Calculated properties

acetic acid adsorbed on Si(100)-(2×1), with one OH and one H on each dimer, and every OH on the same side of the row, coverage 0.85 per nm², reacted: 1 of its O on 1 Si, 1 of its C on 1 Si, inserted into a surface bond, and in the surface 1 Si-Si bond opened by HSE06-D3//r²SCAN+rVV10 (remark: not checked against measurements; other products may be lower) → reactive adsorption energy from the gas (negative if exothermic) -0.90 eV
Mo(110) (clean surface), C atom (bonded to 2 F and C, and to 2 Mo of the surface) of intact adsorbed hexafluorobutadiene, areal coverage of 0.89 per square nanometer by r²SCAN on r²SCAN+rVV10 geometries (remark: at best metastable, as a reacted form is lower) → ground-state Bader charge of C 0.62 e, Bader charge on core-ionised C, counting the hole's positive charge -0.11 e, ΔN$_{Bader}$ of the adsorbate (core-hole state minus ground state, overestimates charge transfer) 0.81
BN in F$\bar{4}$3m, $\mathrm{B_{i}}$, charge 0, spin 1/2, about C2v symmetry, nucleus: N with 3 B at 1.28 to 1.43 Å, with the most spin by r²SCAN on HSE06 geometries → quadrupolar coupling constant C$_{Q}$ for nitrogen-14 -2.53 MHz, Voronoi spin population of the atom 0.467 electrons
free pair of neutral manganese and selenium atoms, lowest state found, referenced to the free atoms by scalar-relativistic MP2 (remark: not checked against measurements) → interatomic potential at 1.6 Å 4.861 eV, interatomic potential at 1.8 Å 0.003 eV, interatomic potential at 2 Å -1.772 eV
beta-Si$_{3}$N$_{4}$ in P6$_{3}$/m, $\mathrm{Ti_{Si}}$, charge -1, spin 1/2, about Cs symmetry, nucleus: Si with 4 N at 1.67 to 1.74 Å, 3.13 Å from the atom with the most spin by DFT-HSE06 (remark: the isotropic part lacks core polarization) → eigenvalue of A(²⁹Si) closest to zero -17.8 MHz, ²⁹Si hyperfine parameter A$_{2}$ (principal values ordered by magnitude) -18.0 MHz, ²⁹Si principal hyperfine coupling constant of largest magnitude -21.8 MHz
neutral loss of NH$_{2}$ on electron ionization of gaseous MgH(NH$_{2}$) (products: MgH⁺ + NH$_{2}$ + 2 e⁻) by B2GP-PLYP-D3(BJ)//ωB97X-D3(BJ) (remark: not checked against measurements) → 0 K thermochemical limit for the reaction 10.55 eV
bare Ru(0001) slab, reaction Ru(EtCp)2 → C14H17Ru* + H* (by C-H scission; Ru(EtCp)2 = bis(ethylcyclopentadienyl)ruthenium) at a full inhibitor layer of isopropanol (bound by iPrOH → C3H7O* + ½ H2; 3.8 per nm²), less one molecule per cell,, surface cell area 1.57 nm² by r²SCAN+rVV10 (remark: the inhibitors move aside, over an unknown barrier) → Bader atomic charge of the Ru atom taking part in the reaction, at the transition state 0.08 e, Bader atomic charge of the C atom taking part in the reaction, at the transition state -0.24 e, Bader atomic charge of the H atom taking part in the reaction, at the transition state 0.01 e
dissociation of adsorbed SiHI$_{3}$ into SiHI$_{2}$* and I* on Si-terminated CoSi$_{2}$(111) by harmonic transition-state theory on rev-vdW-DF2 (remark: this method missed its lab check on barriers) → log10(k$_{f}$/s⁻¹) at 200 °C 9.0, log10(k$_{f}$/s⁻¹) at 300 °C 9.7, log10(k$_{f}$/s⁻¹) at 400 °C 10.2, log10 k$_{b}$ (s⁻¹ per site, unit coverages) at 300 °C -2.7, log10 of the probability of reaction per surface impingement from the gas at 300 °C -2.3
amorphous In-Ga-Zn oxide (In:Ga:Zn = 1:2:1), O atom (bonded to 2 In and 1 Ga; to 1 In and 2 Ga without the defect; 2.29 Å from the defect) at an O vacancy holding one H (charge +1; as H on metal; the missing O was bonded to 1 In and 2 Ga; nearest metals Ga at 1.8 Å, In at 1.9 Å, Ga at 2.2 Å, Ga at 3.6 Å and Ga at 3.7 Å) by DFT-r2SCAN (remark: not checked against measurements; a learned potential made the glass; includes a lasting rearrangement of the glass; without the cell's charged background, about 0.2 eV higher per unit of positive charge; with the core hole its sign may differ) → O 1s binding energy shift in the initial-state approximation, relative to the O mean in the pristine film 0.15 eV, initial-state ΔBE(O 1s) vs. the same atom without the defect -0.05 eV
non-crystalline Al$_{2}$O$_{3}$ carrying 7.2 OH per nm² of surface, O atom (bonded to H and C, and to Al of the surface) of intact adsorbed BuOH, areal coverage of 0.90 per square nanometer by r²SCAN on r²SCAN+rVV10 geometries (remark: one small patch, and a learned potential made the glass; the surface is metastable, as it has a lower form) → ground-state Bader charge of O -1.25 e, Bader charge on core-ionised O, counting the hole's positive charge -0.94 e, ΔN$_{Bader}$ of the adsorbate (core-hole state minus ground state, overestimates charge transfer) 0.12
AP-stacked bilayer SnSe$_{2}$ along the sliding path from AbC AcB to AbC BaC, P$_{⊥}$ = 2 GPa, sites bottom → top, anions uppercase by rev-vdW-DF2 (remark: the same calculation in r2SCAN+rVV10 missed its lab check; sensitive to the choice of valence shells) → Frenkel–Kontorova soliton width for a shear wall 2.15 nm
[AuCl$_{2}$(H$_{2}$O)$_{2}$]⁺(aq) + Cl⁻(aq) ⇌ [AuCl$_{3}$(H$_{2}$O)](aq) + H$_{2}$O by PBE0-D3(BJ)/SMD//B3LYP-D4 with 12 explicit outer waters (remark: the same calculation in ωB97M-V/SMD missed its lab check; the method's mean absolute error on like measurements is 2.2 log units) → log stability constant (log₁₀ K) at 25 °C 4.3
melt-quenched amorphous InGaZnO$_{4}$ (quench rate 3 K/ps), In atom (bonded to 6 O; 2.66 Å from the defect) at interstitial H (charge +1; as a hydroxyl; nearest metals Zn at 2.4 Å, In at 2.6 Å, In at 2.7 Å, In at 2.8 Å and In at 2.8 Å) by LAK on r²SCAN geometries (remark: such values missed their lab check, which had only other elements; a learned potential made the glass) → ¹¹⁵In quadrupolar coupling constant C_Q -176 MHz
4H-SiC in P6$_{3}$mc, $\mathrm{In_{C}}$, 4H, C(h) site, q = -1 by HSE06 (partly with r²SCAN force constants) + T-matrix (remark: not checked against measurements; the defect's scattering is probably a little low; a weak resonance can come from the cell's size; from a small supercell, whose images affect the defect strongly) → ν$_{res}$ for phonon scattering 3.7 THz
a 4-atom Rh cluster on Ti(0001), lowest flat-lying form by DFT-PBEsol (remark: includes a change of the slab's own moment; the program warned about an electronic state; the slab's magnetism may be an artefact) → minimum Rh–Rh distance within the cluster 2.71 Å, shortest interatomic distance to Ti in the surface 2.29 Å, total Hirshfeld spin moment of the cluster 0.0 μB, energy to detach the cluster from the support with its shape held frozen (positive if bound) 23.79 eV
Zr$_{5}$RuSb$_{3}$ (zirconium ruthenium antimonide) in P6$_{3}$/mcm, crystal structure from r2SCAN by LAK → ρ₀λ product along a (constant mean free path approximation) 25.8 ×10⁻¹⁶ Ω m², product of bulk resistivity and electron mean free path for current along c, with constant mean free path 14.4 ×10⁻¹⁶ Ω m², ρ$_{0λ}$ from the directionally averaged conductivity in the constant-mean-free-path approximation 20.4 ×10⁻¹⁶ Ω m²
the gas-phase reaction Ru(acac)3 + H2O → Ru(OH)(acac)2 + Hacac, acac: acetylacetonato by ωB97M(2)//PBE0-D3(BJ) (remark: not checked against measurements; the saddle lies below the separated products; the barrier from the reactants' complex may be much higher) → H$_{TS}$ − ΣH(separated reactants) at 298 K, one step 93.9 kJ/mol
gaseous Si3Cl8, name: octachlorotrisilane by binary-encounter-Bethe (BEB) theory on Hartree-Fock orbitals with an ωB97M-V threshold (remark: not checked against measurements) → electron energy at which the ionization cross section peaks 72 eV
dried non-crystalline SiO$_{2}$ with strained, surface-exposed Si and free OH at an areal density of 1.4 nm⁻², C atom (bonded to 3 H and C; C-C 1.48 Å) of intact adsorbed acetone, areal coverage of 0.69 per square nanometer by PBEsol ΔSCF on r²SCAN+rVV10 geometries (remark: not checked against measurements; one small patch, and a learned potential made the glass; the surface is metastable, as it has a lower form; at best metastable, as a reacted form is lower; less sure, as electrons probably drifted into a level that the hole pulls down) → core-level C 1s binding-energy shift (relative to C bonded to 3 H and C in gaseous acetone) 1.33 eV
S/Ge(100)-p(2×2) (bare surface, buckled dimers), surface concentration 0.78E14 cm-2 by RPBE-D3//r²SCAN+rVV10 (remark: the same calculation in r2SCAN+rVV10 missed its lab check) → adsorption energy, negative when adsorption is favourable -3.64 eV
WCl$_{5}$ on unpassivated RuAl(110), molecular adsorbate, areal density 1.00 nm⁻² by vdW-DF2 (remark: at best metastable, as a reacted form is lower in r2SCAN+rVV10) → min. d(W–Al), adsorbate W to surface Al 2.66 Å
gas-phase fragmentation of precursor ion Rh(CO)$_{3}$⁺ to product ion Rh(CO)$_{2}$⁺ and neutral CO by ωB97M-V//ωB97X-D3(BJ) (remark: not checked against measurements; a ground state's spin is unsure) → dissociation energy at 0 K 1.64 eV
ZnO (zinc oxide) in P6$_{3}$mc, intrinsic I$_{2}$ fault on the (0001) plane, free-electron density of 10×10²⁰ /cm³ by PBEsol on r²SCAN geometries (remark: not checked against measurements) → fault energy per unit area 43.9 mJ/m²
intermetallic CaAuGa in Pnma, r2SCAN-optimized geometry with lattice parameters b < a < c by r²SCAN+SOC → specific Sharvin conductance, (111) plane 0.395 ×10¹⁵ S/m²
N dangling bond (backed by two Si) near the interface of Si$_{3}$N$_{4}$ on Si(001), 1.6 Å into the amorphous Si3N4 from interface 1, total charge 0, reaction: N-H + H′2 → N-H′ + HH′ by RPBE (remark: one path at one site in one model; more than one step, with one saddle converged; not checked against measurements) → E(TS) w.r.t. isolated passivated site (q = 0) + gas-phase H$_{2}$ 3.07 eV
unmodified WO$_{3}$(001) in the monoclinic phase, ordered monolayer of the thiol C12H10S (R-SH → RS* + H*, R = biphenyl-4-yl, H* on a surface anion), areal density 3.69 nm⁻², 2-molecule supercell by rev-vdW-DF2 (remark: protons moved, so the layer isn't quite the equation's product) → average number of bonds between adsorbate and surface, N$_{b}$ 1 per molecule, average S–W bond length (molecule–surface) 2.86 Å
monoclinic ZrO$_{2}$, $\mathrm{Re_{Zr}}$ by DFT-HSE06 → q$_{max}$ (stable charge states) 3 e, lowest value of q among the stable charge states -1 e
I⁻ production by DEA to gas-phase GeClI$_{2}$ with GeClI as the neutral fragment by CCSD(T)//ωB97X-D3(BJ) (remark: not checked against measurements) → 0 K thermochemical limit for the reaction -2.07 eV
Zr(NEtMe)4 adsorbed on a free monolayer of WSe2, molecular adsorbate, areal density 0.66 nm⁻² by HSE06-D3//r²SCAN+rVV10 (remark: not checked against measurements) → adsorption energy, negative when adsorption is favourable -1.38 eV
amorphous Ga$_{2}$O$_{3}$ with one added Cu atom, q = +1, midgap Fermi level, mean over the most stable site in each supercell by r²SCAN+rVV10 on r²SCAN geometries (remark: not checked against measurements; a learned potential made the glass; the glass settled further in some cells) → insertion energy relative to bulk Cu -0.47 eV, insertion energy relative to an isolated Cu atom -4.61 eV
process MoF$_{5}$Cl(g) + e⁻ → MoF$_{5}$(g) + Cl⁺(g) + 2e⁻ by B2GP-PLYP-D3(BJ)//ωB97X-D3(BJ) (remark: not checked against measurements) → 0 K thermochemical limit for the reaction 15.05 eV
bare TiN(100), reaction [C2F3O2]* + Ru(tmm)(CO)3 → [C2F3O2]Ru(tmm)(CO)2* + CO (Ru(tmm)(CO)3 = tricarbonyl(trimethylenemethane)ruthenium) at a full inhibitor layer of CF3COOH (bound by CF3COOH → C2O2F3* + ½ H2; 5.6 per nm²), 1.78 nm² cell, gas at 10 Pa by transition-state theory on r²SCAN+rVV10 (remark: not checked against measurements; from a constrained structure, not a true saddle; its electronic state is in doubt; the final products' energy is unknown; with estimated vibrations) → log10 of the net rate per site in s⁻¹ at 150 °C, ignoring competing reactions -91.0, log10 of the net rate per site in s⁻¹ at 250 °C, ignoring competing reactions -74.0, log10 of the net rate per site in s⁻¹ at 350 °C, ignoring competing reactions -62.5